First-principles data

1. monoclinic HfO$_{2}$ (P2$_{1}$/c), point defect C$_{\mathrm{i}}$, overall spin moment 1 μB when the defect charge is -3, 0 μB when it is -4, metastable arrangement when it is -4: HSE06 hybrid DFT (remark: one charge is never the lowest (negative U); the same atoms are lower as another defect; such energies were too low in their lab check) vertical photoionisation energy for electron release from charge state -4 2.85 eV
2. amorphous SiO2 with 4.1 OH per nm², reaction O-H* + HfCl4 → O-HfCl3* + HCl at a full inhibitor layer of 1,3-dimethylimidazol-2-ylidene (bound by IMe + H* → C5H9N2*; 0.7 per nm²), 1.45 nm² cell, gas at 10 Pa: transition-state theory on HSE06-D3(BJ)//r²SCAN+rVV10 (remark: not checked against measurements; one patch of a glass that a learned potential made; the slab has a lower form; with estimated vibrations) Arrhenius activation energy of the reaction from the adsorbed state at 250 °C 0.86 eV, log10 of the first-order rate constant for reaction of the adsorbed species, in s⁻¹, at 250 °C 4.8, log10 of the reverse rate constant in s⁻¹ at 250 °C 8.8, Arrhenius activation energy for product desorption into the gas phase at 250 °C 0.34 eV, log10 of the first-order rate constant for desorption of the gaseous product in s⁻¹ at 250 °C 12.4, decadic logarithm of the reaction probability per incident molecule at 250 °C 0.0
3. polar orthorhombic (Pca21) Hf$_{0.5}$Zr$_{0.5}$O$_{2}$ with Mg on 3.12% of the cation sites and compensating vacancies on 1.56% of the O sites, epitaxially strained to the (111) plane of the polar phase at 0% biaxial strain, in its own lowest-energy orientation, single Zr$_{16}$Hf$_{15}$MgO$_{63}$ SQS: DFT (PBEsol) (remark: not checked against measurements) shortest pseudocubic lattice parameter 5.041 angstrom, length of the middle pseudocubic axis 5.065 angstrom, longest pseudocubic lattice constant 5.235 angstrom
4. CH$_{2}$CCHC(CH$_{2}$)O_ad → CH$_{2}$C(O)CHCCH_ad + H_ad on the (010) facet of ScSi terminated by both Sc and Si (axis lengths c < a < b): optB88-vdW//rev-vdW-DF2 (remark: not checked against measurements) Δ$_{r}$E for separately adsorbed species 0.06 eV
5. substitutional defect Fe_Hf in an unsupported 1T-HfS$_{2}$ sheet one monolayer thick: r²SCAN+rVV10 (remark: such values missed their lab check) ε(−/2−) − E$_{v}$ 1.76 eV, E$_{c}$ − ε(−/2−) -0.14 eV, position of the -1/-2 defect transition level relative to E$_{vac}$ -4.94 eV
6. gaseous Ir(CH2CHCHCH2)Cp: PBE0-D3(BJ) d$_{min}$(Ir-C), centre to ligand 2.107 angstrom, maximum Ir-C bond length (center to ligand) 2.249 angstrom, IAO atomic charge at the Ir center 0.78 e, q$_{Bader}$ of the central Ir 0.56 e
7. bond scission of adsorbed CH$_{2}$NH that gives CH$_{2}$* and NH* on the Si-terminated (10$\bar{1}$2) surface of NbSi$_{2}$: rev-vdW-DF2 (remark: the surface itself rearranges) C-N separation at the saddle point for the dissociating bond 2.01 angstrom, modulus of the imaginary harmonic frequency of the transition structure on a rigid slab 484 cm-1, net Bader charge of the adsorbate at the transition state -1.41 e, zero-point energy contribution to the forward activation barrier -0.11 eV
8. an isolated pair of neutral Cu atoms, lowest electronic state found, head-on collision, by centre-of-mass energy: scalar-relativistic Hartree-Fock (remark: not checked against measurements) distance of closest approach r$_{0}$ at E = 1 eV 1.915 angstrom, distance of closest approach r$_{0}$ at E = 3 eV 1.723 angstrom, distance of closest approach r$_{0}$ at E = 10 eV 1.474 angstrom, distance of closest approach r$_{0}$ at E = 30 eV 1.235 angstrom, distance of closest approach r$_{0}$ at E = 100 eV 0.977 angstrom, distance of closest approach r$_{0}$ at E = 300 eV 0.759 angstrom